Calculated properties

We ran DFT-PBEsol on L21 HfPd₂Sn and found that its wavenumber of the lowest-lying optical phonon at the Brillouin zone centre (negative if imaginary) is 90.64 cm-1.

When TaNi (P4/nmm) is calculated with PBEsol+DMFT, the maximum long-time d-shell magnetic moment in the paramagnetic phase is 0.044 μB, the maximum short-time (τ = 0) d-shell moment is 1.041 μB and the ratio of the quasiparticle effective mass to the band mass is 1.105.